DFT results

We ran LAK ΔSCF on r²SCAN geometries on an In atom (neighbours O at 2.13, 2.16, 2.16, 2.17, 2.25 and 2.27 Å; nearest metal Zn at 3.00 Å; 2.47 Å from the defect) at interstitial H (charge +1; as a hydroxyl; nearest metals Zn at 2.3 Å, Ga at 2.4 Å, In at 2.5 Å, In at 2.8 Å and Zn at 3.0 Å) in a-InGaZnO₄ (cooling rate 3 K/ps) (remark: not checked against measurements; a learned potential made the glass; includes a lasting rearrangement of the glass; without the cell's charged background, about 0.2 eV higher per unit of positive charge) and found that its In 3d chemical shift in binding energy, referenced to the average of all In sites in the defect-free film is -0.12 eV.